Calculated properties

Cmcm VB(010) on Cmcm ZrSi2(021) by r2SCAN+rVV10 → interfacial work of separation 4.35 J/m^2, minimum distance across the interface d_min 2.12 Å, ΔΦ (film relative to the substrate) -1.04 eV